ωB97M(2)//PBE0-D3(BJ) run on gas-phase reaction Al(N(CH3)2)2(CH3O) → AlH(N(CH3)2)2 + HCHO (remark: not checked against measurements) finished: reaction enthalpy at 298 K = 203.4 kJ mol⁻¹
r2SCAN+rVV10 run on bare (110) face of tungsten, reaction [C2H3O2]* + Ta(NMe2)5 → NMe2* + [C2H3O2]Ta(NMe2)4* (Ta(NMe2)5 = pentakis(dimethylamido)tantalum) at a full inhibitor layer of acetic acid (bound by AcOH → C2H3O2* + ½ H2; 7.4 per nm²), slab cell with a surface area of 1.48 nm² (remark: not checked against measurements; a surface atom is drawn up, over an unknown barrier; from a constrained structure, not a true saddle) finished: transition-state energy relative to the separated reactants = 7.44 eV, transition-state energy relative to the adsorbed state = 8.09 eV
BEEF-vdW on rev-vdW-DF2 geometries run on Ta(110) (clean surface), ordered monolayer of the carboxylic acid C9H18O2 (R-COOH → RCOO* + ½ H2, R = octyl), molecules packed at 4.35 per nm², 1 to a cell (remark: this kind of calculation missed its lab check; such changes were mostly too negative; a carboxylate has bent over, and binds through its carbon too) finished: Φ_coated − Φ_uncoated = -1.52 eV
transition-state theory on r2SCAN+rVV10 run on bare (0001) face of ruthenium, reaction [C5H5N]* + Ru(dmbd)(CO)3 → [C5H5N]Ru(dmbd)(CO)2* + CO (Ru(dmbd)(CO)3 = tricarbonyl(2,3-dimethylbutadiene)ruthenium) at a full inhibitor layer of pyridine (bound by pyridine → pyridine*; 2.5 per nm²), A = 1.57 nm², P = 10 Pa (remark: not checked against measurements; from a constrained structure, not a true saddle; with estimated vibrations) finished: log10 of the net rate per site in s⁻¹ at 150 °C, ignoring competing reactions = -13.4, log10 of the net rate per site in s⁻¹ at 250 °C, ignoring competing reactions = -11.4, log10 of the net rate per site in s⁻¹ at 350 °C, ignoring competing reactions = -10.0
HSE06 hybrid DFT run on Gd,Sc-codoped polar orthorhombic (Pca2_1) HfO2 with Gd on 3.12% and Sc on 3.12% of the cation sites and compensating vacancies on 1.56% of the O sites, fully relaxed, single Hf30GdScO63 SQS (remark: not checked against measurements) finished: arithmetic mean of the Voigt and Reuss bulk moduli = 214 GPa, Hill-averaged shear modulus = 110 GPa
r2SCAN meta-GGA run on amorphous phase of In-Ga-Zn-O with 2:1:3 cation stoichiometry, Zn atom (bonded to 3 O; to 4 O without the defect; 2.66 Å from the defect) at an O vacancy (charge 0; the missing O was bonded to 2 In, 1 Ga and 1 Zn; nearest metals Ga at 1.7 Å, In at 2.1 Å, In at 2.4 Å, Zn at 2.7 Å and Zn at 2.9 Å) (remark: such values missed their lab check; a learned potential made the glass; it may ionize in a larger cell) finished: C_Q(⁶⁷Zn) = 56.0 MHz, EFG asymmetry parameter η = 0.26
HSE06 on r2SCAN geometries run on non-crystalline Ga2O3, Ga atom (neighbours O at 1.78, 1.79 and 1.94 Å; nearest metal Ga at 2.70 Å; 1.83 Å from the defect) with the most spin in its sphere at an O vacancy holding one H (charge 0; as H on metal; the missing O was bonded to 3 Ga; nearest metals Ga at 1.1 Å, Ga at 1.8 Å, Ga at 3.0 Å, Ga at 3.5 Å and Ga at 3.7 Å) (remark: a learned potential made the glass; this form is never the stable one in HSE06) finished: N_s↑ − N_s↓ in the atom's PAW sphere = 0.055 electrons, p-electron spin moment of the atom within its PAW sphere = 0.089 electrons, d component of the site-projected spin magnetisation (PAW sphere) = 0.022 electrons
ωB97X-D3(BJ) run on the gas-phase ligand exchange NiCp2 + AlH3 → NiHCp + AlH2Cp finished: ΔS_r(T = 298 K, P = 1 bar) = 58.0 J/(mol K), change in zero-point energy on reaction = 2.3 kJ mol⁻¹
r2SCAN meta-GGA run on F on O's site in amorphous In-Ga-Zn oxide (In:Ga:Zn = 1:3:2), at an O site originally bonded to Ga at 1.86 Å, Ga at 1.87 Å, Ga at 2.19 Å, In at 2.30 Å, Fermi level at the conduction band minimum, against ½F2 and ½O2 (remark: a learned potential made the glass; not checked against measurements; one site in one model) finished: formation energy in charge state +1 = -0.62 eV
r2SCAN+rVV10 run on fluorine-terminated m-ZrO2(-111) with a F surface density of 18.0 nm⁻², reaction Zr* + 4 F* + 4 SiBr4(g) → Zr vacancy + ZrBr4(g) + 4 SiFBr3(g) at a top Zr atom (originally bonded to already come out onto the surface, 6.4 Å from its site, and has 6 F), reconstructed surface, 1.33 nm² cell (remark: this method missed its lab check on which materials etch; the surface has many rebuilt forms, and lower ones may exist; the surface is metastable, as it has a lower form) finished: ΔE_overall per atom removed = 1.03 eV
LAK on r2SCAN geometries run on amorphous phase of In-Ga-Zn-O with 2:2:1 cation stoichiometry, O atom (bonded to 1 In, 2 Ga and 1 Zn; 2.80 Å from the defect) at interstitial H (charge +1; as a hydroxyl; nearest metals Ga at 2.3 Å, Ga at 2.5 Å, Ga at 2.6 Å, In at 2.7 Å and In at 3.5 Å) (remark: such values missed their lab check; a learned potential made the glass; includes a lasting rearrangement of the glass) finished: ¹⁷O quadrupolar coupling constant C_Q = -3.16 MHz
HSE06-D3(BJ)//r2SCAN+rVV10 run on amorphous Al2O3 with 7.2 OH per nm², reaction O-H* + Mo(NtBu)2(NMe2)2 → O-Mo(NtBu)2(NMe2)* + HNMe2 (Mo(NtBu)2(NMe2)2 = bis(tert-butylimido)bis(dimethylamido)molybdenum) at a full inhibitor layer of ethanol (bound by EtOH + OH* → C2H5O* + H2O; 5.4 per nm²), 1.11 nm² cell (remark: not checked against measurements; a surface atom is drawn up, over an unknown barrier; an unconfirmed saddle; one patch of a glass that a learned potential made; the slab has a lower form) finished: transition-state energy relative to the separated reactants = 2.04 eV, increase in TS energy caused by the inhibitor, relative to the uninhibited surface, each at its best site = 3.25 eV
r2SCAN+rVV10 run on bare C54-TiSi2(001), C atom (bonded to 2 C and F, and to Si of the surface) of intact adsorbed hexafluorobutadiene, coverage 0.64 per nm² (remark: the thin slab distorts; the surface is metastable, as it has a lower form; at best metastable, as a reacted form is lower) finished: shortest C-C bond distance = 1.45 Å, longest C–C bond length = 1.52 Å, C–F bond length = 1.57 Å, C–Si(surf) bond length = 2.01 Å, height above the topmost non-hydrogen atom of the adsorbate-free surface = 1.9 Å
LC-ωPBE-D3(BJ)/SMD//B3LYP-D4 run on aqueous HF + H3O⁺ etch step on an oxidized Ti nitride surface (cluster TiF3-NH2, Ti-N bond broken), reactants plus 3 explicit H2O, preformed etchant complex conc. 1 M, incoming group attaches to the metal first (remark: this method missed its lab check; the metal has fewer neighbors than in many solids, so may react far more easily than its film; the metal may hold too few waters; ωB97M-V's barriers on metals are below measured ones) finished: ΔG‡ at 25 °C (maximum rise in G from the reactants or any prior minimum) = 63.0 kJ mol⁻¹, log10(k_Eyring/s⁻¹) per bond at 25 °C with 1 mol/L pre-associated etchant = 1.8
ωB97M-V//PBE0-D3(BJ) in PySCF run on gas-phase reaction WOCl4(AsH3) → WOCl4 + AsH3 (remark: this method missed its lab check) finished: bond dissociation energy at 298 K (as an enthalpy) = 34.8 kJ mol⁻¹
DFT-LDA run on 3-layer WS2 structure ordered AbA, CaC, AcA from bottom to top, anion positions in capital letters, lowest atomic plane first (remark: not checked against measurements) finished: calculated VBM–CBM gap = 1.09 eV